First-principles data

1. CaCo3B2 (#191): r2SCAN meta-GGA shear modulus 130 GPa, Young's modulus 320 GPa
2. ScMn2Ir3Si3 (#62): r2SCAN meta-GGA bulk modulus 175 GPa
3. MgFe3Ni4Sb4 (#215): r2SCAN meta-GGA shear modulus 48 GPa, Young's modulus 128 GPa
4. Nb4P3N (#187): r²SCAN+rVV10 volume 14.6 Å³ per atom
5. LaThMnCuP2O2 (P4/nmm): r2SCAN meta-GGA net moment 0.00 μB per atom
6. GeW2O7 (#2): r2SCAN meta-GGA density 8.55 g/cm³, energy above competing phases 83 meV/atom, cohesive energy 6.03 eV/atom, states at Fermi level 0.07 per eV per atom
7. MnInSi (#62): r2SCAN meta-GGA density 6.17 g/cm³, energy above competing phases 256 meV/atom, cohesive energy 3.40 eV/atom, states at Fermi level 0.43 per eV per atom
8. KNaMoO4 (#62): HSE06 hybrid DFT computed least direct gap 6.37 eV, computed band gap with spin-orbit coupling 6.36 eV, density 3.05 g/cm³, energy above competing phases 16 meV/atom
9. alpha-arsenic telluride (#12): HSE06 hybrid DFT computed least direct gap 0.91 eV, computed band gap with spin-orbit coupling 0.65 eV, density 5.85 g/cm³, energy above competing phases 6 meV/atom [measured: band gap = 1.0 eV (monoclinic, 0 K), density = 6.25 g/cm³ (monoclinic)]
10. Ag4RuO5 (#2): r2SCAN meta-GGA computed band gap 0.23 eV
11. Mg2Sc2Se5 (#21): r²SCAN+rVV10 volume 22.3 Å³ per atom
12. RuO4 (P-43n), no spin: r²SCAN+rVV10 density 3.82 g/cm³, cohesive energy 4.30 eV/atom [measured: RuO4 (monoclinic, C2/c): density = 3.29 g/cm³ (relative density)]
13. InSn3Sb (#8): r²SCAN+rVV10 energy of formation -0.05 eV per atom
14. GaCl3 (gallium trichloride) (#167), (11-23) surface: r2SCAN meta-GGA surface energy 0.15 J/m²
15. Cs5GeO3(NH)(NH2) (#1): r2SCAN meta-GGA energy of formation -1.00 eV per atom
16. C14 HfFe2(10-10): r2SCAN meta-GGA work function 3.93 eV
17. ZnVO2 (#166): r2SCAN meta-GGA volume 9.8 Å³ per atom
18. SiO2 (I-42d): G0W0 from r²SCAN, before the exciton computed band gap by G0W0, before the exciton 9.80 eV
19. Ho2CuO4 (I4/mmm): r2SCAN meta-GGA energy of formation -3.01 eV per atom
20. BaMnO2 (Pnma): r²SCAN+U computed least direct gap 1.83 eV
21. Lu2RuO6 (#2): r2SCAN meta-GGA volume 12.2 Å³ per atom
22. Hf3B (#166): r2SCAN meta-GGA density 12.80 g/cm³, energy above competing phases 20 meV/atom, cohesive energy 6.70 eV/atom, states at Fermi level 0.55 per eV per atom
23. LaGa3O3 (#164): r2SCAN meta-GGA volume 18.2 Å³ per atom
24. RuWO5 (#9): r²SCAN+rVV10 computed band gap 0.14 eV